DFT results

We ran r2SCAN+rVV10 on atomic O on the unpassivated (-111) facet of m-HfO2 (0.76/nm² coverage) (remark: not checked against measurements) and found that its binding energy to the surface (negative if bound) is -2.71 eV and its ΔE_ads relative to ½ O2(g) is 0.13 eV.
When C54 TiSi2 with As substituted on Si sites at the (011) twin boundary (1.13 nm² of boundary area per solute atom, cell axes in order of increasing length a, b, c) is calculated with DFT-PBEsol (remark: not checked against measurements), the Rice-Wang ΔW_sep per solute, no solute migration to a better surface site after cleavage (< 0 embrittling) is -0.75 eV.
We ran LAK on r2SCAN geometries on an O atom (bonded to 1 In and 2 Zn at 1.82 to 2.06 Å) in amorphous InGaZnO4 of low density (4.75 g/cm³) (defect-free, quenched sample 5) (remark: such values missed their lab check; a learned potential made the glass) and found that its oxygen-17 quadrupolar coupling C_Q is 3.33 MHz.
We ran rev-vdW-DF2 on CO adsorbed on Ru(0001) precovered with 9.8 O per nm² (1.02 nm² cell) and found that its smallest bond length between C of the adsorbate and Ru of the surface is 1.92 Å and its d(C–O) in the adsorbate is 1.15 Å.
We ran RPBE//r2SCAN+rVV10 on the reaction H(g) → H(surface) on initially clean Cu(100) after adsorption of 3.9 H atoms per nm² (surface unit cell of 1.01 nm²) (remark: r2SCAN+rVV10 missed its lab check) and found that its ΔE_r averaged over coverage from 0 to this value is -2.27 eV.
When bulk solid SiBr4 (molecular crystal, space group Pa-3, 8 formula units per primitive cell) is calculated with rev-vdW-DF2, the D_calc is 3.497 g/cc, the lattice constant is 10.972 Å and the wavenumber of the softest optical mode at Γ is 24 cm^-1.
When a free-standing (-111) film of 6 cation layers cut from monoclinic (P21/c) HfO2 (bare, doped with 1 La for Hf and 1 F for O per 44 Å² cell, dopants in the outermost cation layer) is calculated with LDA on r2SCAN+rVV10 geometries (remark: the same calculation in r2SCAN+rVV10 missed its lab check), the energy change on moving La from the middle of the film to the given site (negative if favorable) is -2.567 eV per La.
We ran DFT-r2SCAN on the asymmetric 54.0° grain boundary (-2 -11 8)/(-4 -1 2) (Σ63) in fcc Rh and found that its area-normalized excess volume is 0.28 Å and its nearest-neighbour Rh–Rh spacing (minimum) is 2.41 Å.
When the reaction [C6H6N]* + Ru(tmm)(CO)3 → [C6H6N]Ru(tmm)(CO)2* + CO (Ru(tmm)(CO)3 = tricarbonyl(trimethylenemethane)ruthenium) at a full inhibitor layer of aniline (bound by aniline + OH* → C6H6N* + H2O; 2.7 per nm²), less one molecule per cell, on amorphous TiO2 with 4.1 OH per nm² (1.46 nm² cell) is calculated with r2SCAN+rVV10 (remark: not checked against measurements; from a constrained structure, not a true saddle; one patch of a glass that a learned potential made), the ΔE‡ relative to the separated reactants is 1.17 eV and the activation barrier relative to the adsorbed state is 1.94 eV.
When the aqueous equilibrium [ZrF2(OH)2(H2O)2] + HF + H2O ⇌ [ZrF3(OH)(H2O)4] is calculated with PBE0-D3(BJ)/SMD//B3LYP-D4 with no outer waters (remark: not checked against measurements, and ωB97M-V/SMD's mean absolute error on binding constants is 8.1 log units), the logarithm of the equilibrium constant (log_10 K) at 25 °C is 2.5.
We ran r2SCAN+rVV10 on the P21/c monoclinic phase of Hf0.5Zr0.5O2 with Sc dopants on 3.12% of cation sites and P co-dopants on 3.12% (fully relaxed Hf15Zr15ScPO64 supercell, one special quasi-random structure) and found that its Sc effective coordination number is 6.4, its mean bond length of scandium atoms is 2.144 Å, its Hf effective coordination number is 6.6, its mean bond length of hafnium atoms is 2.122 Å, its Zr effective coordination number is 6.6 and its mean bond length of zirconium atoms is 2.133 Å.
When zb-ZnO:Li,In with Li on 4.17% and In on 4.17% of cation sites (fully relaxed Zn44Li2In2O48 supercell, one special quasi-random structure) is calculated with r2SCAN+rVV10 (remark: not checked against measurements), the ΔE relative to wurtzite is 27.8 meV per formula unit.
When a surface Al atom (bonded to 3 O, and to N of the adsorbate; 0.4 Å above the adsorbate-free surface's top heavy atom) beside intact adsorbed SiMe3(NMe2) on clean (0001)-oriented α-Al2O3 surface (adsorption density 0.73 nm⁻²) is calculated with r2SCAN ΔSCF on r2SCAN+rVV10 geometries (remark: its lab check passed, but had no case like this; its calibration, in a metal, may not carry over), the Al 2p3/2 core ionization energy (relative to the vacuum level of the surface with no adsorbate, calibrated using one experimental peak) is 78.14 eV.
When the gas-phase addition WOF4 + BH3 → WH(BH2O)F4 is calculated with PBE0-D3(BJ)//ωB97X-D3(BJ) (remark: not checked against measurements), the enthalpy change at 298 K from the separated reactants to the singlet activated complex of step 2 of 2 is -8.0 kJ/mol.
We ran LAK with a full core hole on r2SCAN geometries on an O atom (neighbours Ga at 1.83 Å (which has 4 O), Ga at 1.84 Å (4 O)) in amorphous In-Ga-Zn oxide (In:Ga:Zn = 1:3:2) (defect-free, quenched sample 3, 1 eV broadening, energy scale calibrated to ZnO's measured peak) (remark: such values missed their lab check; a learned potential made the glass) and found that its O K-edge absorption onset at a cross section of 0.25 Mb is 531.79 eV, its center of gravity of the O K-edge absorption from 528 to 548 eV is 538.24 eV, its position of the 1st of 3 absorption peaks at the O K edge is 533.6 eV, its O K-edge NEXAFS peak energy (2nd peak out of 3) is 536.0 eV and its O K-edge absorption peak energy (3rd of 3 peaks) is 539.5 eV.
When an In atom (with a share of the trapped electrons; neighbours O at 2.10, 2.21, 2.22 and 2.64 Å; nearest metal Zn at 2.60 Å; 1.75 Å from the defect) at an O vacancy holding one H (charge -1; as H on metal; the missing O was bonded to 2 Ga and 1 Zn; nearest metals In at 1.8 Å, Zn at 2.1 Å, Ga at 2.7 Å, In at 3.0 Å and Ga at 3.1 Å) in amorphous mixed oxide of indium, gallium and zinc in the atomic proportions 1:1:2 is calculated with HSE06 ΔSCF on r2SCAN geometries (remark: not checked against measurements; a learned potential made the glass; it may ionize in a larger cell; metals trap two of the electrons, and in HSE06 such forms are almost never as stable as charge +1; without the cell's charged background, about 0.2 eV higher per unit of positive charge), the In 3d chemical shift in binding energy, referenced to the average of all In sites in the defect-free film is -0.73 eV.
When one CO molecule in hydrogenated amorphous carbon (a-C:H) with 36% H (modelled as C96H54) (at one cell's bottleneck, in a ring of 23 C atoms, centred 1.57 Å from the nearest atom of the undisturbed glass, closest contact O to H 2.06 Å) is calculated with transition-state theory on r2SCAN+rVV10 (remark: not checked against measurements; the glass is a bond-switching model; for the intact gas, which may also react with the glass; uncertain by an order of magnitude or more; a real film may be far more permeable), the log10 of that cell's dilute-gas permeability in mol/(m s Pa) at 25 °C is -44.3, the log10 of that cell's dilute-gas permeability in mol/(m s Pa) at 200 °C is -33.7 and the log10 of that cell's dilute-gas permeability in mol/(m s Pa) at 400 °C is -28.2.
We ran HSE06 ΔSCF on r2SCAN+rVV10 geometries on a C atom (in C5H7O2; bonded to H and 2 C) of reacted acetylacetone (enol) (split into C5H7O2 (on Mg) and H (on O)) on bare MgO(100) (coverage 0.71 per nm²) (remark: not checked against measurements; other products may be lower) and found that its C 1s CLS vs. gaseous acetylacetone (C site bonded to H and 2 C) is -1.82 eV.
We ran r2SCAN with HSE06 band edges on C_i in rutile SnO2 (using elemental reference phases for the atomic chemical potentials) (remark: a lower state may be missing; an unsure finite-size correction; not checked against measurements) and found that its defect formation energy at mid-gap is 0.90 eV and its energetically most favorable charge state, Fermi level halfway between VBM and CBM is 4 e.
When a C atom (in C9H24HfN3; bonded to 2 H, N and C; one of 3 alike) of the adsorbed product of the step Hf(NEtMe)4 → Hf(NEtMe)3* + NEtMe* on clean m-ZrO2(-111) (adsorption density 0.75 nm⁻²) is calculated with HSE06 ΔSCF on r2SCAN+rVV10 geometries (remark: not checked against measurements; the product may have lower forms), the ΔBE(C 1s) vs. gas-phase TEMAHf (reference C bonded to 2 H, N and C) is -0.09 eV.
We ran DFT-HSE06 on wurtzite-type GaN with yttrium substituted on 16.7% of the cation sites (unstressed single-domain crystal, disorder represented by a single Ga40Y8N48 quasirandom cell) (remark: the same calculation in r2SCAN+rVV10 missed its lab check) and found that its piezoelectric strain coefficient d33 is 7.3 pm/V, its piezoelectric strain coefficient d31 is -3.3 pm/V, its piezoelectric strain coefficient d15 is -4.1 pm/V and its thin-film piezoelectric coefficient d33,f along c, substrate-clamped is 4.73 pm/V.
When the reaction HfCl4 → HfCl3* + Cl* at a full inhibitor layer of acetylacetone (enol) (bound by Hacac → C5H7O2* + ½ H2; 2.7 per nm²) on bare tungsten(110) (1.48 nm² surface unit cell) is calculated with optB88-vdW//r2SCAN+rVV10 (remark: not checked against measurements), the energy of the adsorbed products relative to the separated reactants is -0.18 eV.
We ran RPBE on rescaled r2SCAN geometries on a free-standing (100) slab, 0.47 nm thick, of Mo (Im-3m) (3-layer slab at 300 K, current in the [001] direction) (remark: not checked against measurements) and found that its ballistic conductance normalised to width is 8.92 G₀/nm, its G_ballistic/A is 1.45 ×10¹⁵ S/m², its (G_bal/A)/(G_bal/A)_bulk is 1.16, its conductivity normalised by its bulk value at the same constant τ is 0.756 and its relative contribution of the majority spin channel to the total ballistic conductance is 63 %.
When Se_Ge in zinc blende Ge0.5Si0.5 (at the chemical-potential limit giving the lowest formation energy, Δμ(Se) = -0.77 eV, Δμ(Ge) = 0 eV (elemental references)) is calculated with r2SCAN with HSE06 band edges (remark: not checked against measurements), the energy of formation for net charge +2 with the electron chemical potential at the VBM is 1.47 eV, the energy of formation for net charge +1 with the electron chemical potential at the VBM is 1.82 eV, the energy of formation for net charge 0 with the electron chemical potential at the VBM is 2.58 eV and the defect formation energy at mid-gap is 2.36 eV.
When randomly placed W vacancies in W2N (I41/amd) (6.2 per 100 lattice sites, or 9% of the W sites) is calculated with DFT-PBEsol, the root-mean-square displacement of atoms from their ideal lattice positions is 0.09 Å and the largest principal strain against the perfect crystal at equal volume (in any cell, uncertain by up to 2 points) is 0.9 %.
We ran DFT-r2SCAN on shear displacement of 1/6[11-2] across the (111) slip plane in CdSe (F-43m) (slip between the closely spaced atomic planes (glide set)) (remark: not checked against measurements) and found that its unstable stacking energy, atoms relaxed only perpendicular to the fault plane is 576 mJ/m², its normalised shear displacement at the peak of the γ-line, out-of-plane relaxation only is 0.5, its theoretical shear strength from the maximum slope of the γ-surface slip path, with relaxation only perpendicular to the slip plane is 7.64 GPa and its generalised stacking fault energy at complete slip, with relaxation restricted to the normal direction is 1.6 mJ/m².
We ran DFT-r2SCAN on an In atom (with a share of the trapped electrons; neighbours O at 2.11, 2.15 and 2.20 Å; nearest metal Ga at 2.62 Å; 1.71 Å from the defect) at an O vacancy (charge 0; the missing O was bonded to 2 In and 1 Ga; nearest metals Ga at 1.5 Å, In at 1.7 Å, In at 2.7 Å, Ga at 3.1 Å and Ga at 3.2 Å) in amorphous InGaO_x (In/Ga = 1/1) (remark: a learned potential made the glass) and found that its increase in s-electron count within the atomic sphere relative to the same atom without the defect is 0.14.
When gaseous i-C3F7CN (name: heptafluoroisobutyronitrile) is calculated with PBE0-D3(BJ)//ωB97X-D3(BJ), the IE_v is 12.96 eV.
When the band of the umbrella of CH3 bonded to C (mixed with the wag of CH2 bonded to C and N; one mode per cell) at the reacting site after the step Si-H* + Hf(NEtMe)4 → Si-NEtMe* + HfH(NEtMe)3 on dimerized Si(100) slab (2×1 reconstruction, one terminal H per dimer atom) (1.2 nm² supercell) is calculated with DFT-PBEsol (remark: not checked against measurements; the product may have lower forms; rough, from few k-points), the infrared band strength per cell, summed over the two in-plane axes is 11 km/mol.
We ran PBEsol on r2SCAN+rVV10 geometries on (001)-oriented polar orthorhombic Hf0.5Zr0.5O2 (space group Pca2_1) between short-circuited (110)-oriented rhodium electrodes (8 cation planes thick, ordered alloy, fcc Rh strained to fit the film, abrupt single-domain model, polarization counted from cubic fluorite, polarized from bottom to top, with one O moved from the film's outermost layer into the electrode at the bottom interface, one per 79 Å², neutral cell) (remark: not checked against measurements; the moved atom left the layer that it was put in; an unfinished lab check has two electrodes in the wrong order) and found that its reaction energy for oxygen transfer from the film into the electrode is 2.20 eV.
We ran transition-state theory on r2SCAN+rVV10 on the reaction [CH3O3S]* + HfCp(NMe2)3 → NMe2* + [CH3O3S]Hf(C5H5)(NMe2)2 (HfCp(NMe2)3 = (cyclopentadienyl)tris(dimethylamido)hafnium) at a full inhibitor layer of methanesulfonic acid (bound by MeSO3H + NH2* → CH3SO3* + NH3; 3.4 per nm²), less one molecule per cell, on amorphous Si3N4 with surface densities of 4.3 NH2 and 4.3 NH per nm² (1.16 nm² slab cell, gas phase at 10 Pa) (remark: not checked against measurements; a higher saddle may lie on the way; an unconfirmed saddle; its edge-sharing tetrahedra may be unusually reactive; one patch of a glass that a learned potential made; the slab has a lower form; with estimated vibrations) and found that its log10(net TOF / s⁻¹) at 150 °C, without competing reactions is -31.5, its log10(net TOF / s⁻¹) at 250 °C, without competing reactions is -26.3 and its log10(net TOF / s⁻¹) at 350 °C, without competing reactions is -22.8.
When Ga on P's site in zinc-blende InP (F-43m) (net spin 2 μB at charge 0 and 1 μB at charge -1) is calculated with DFT-r2SCAN (remark: the spin is unsure), the generalized coordinate change ΔQ, charge states 0/-1 is 3.25 amu^½ Å and the largest atom displacement on changing charge state, 0/-1 is 0.15 Å.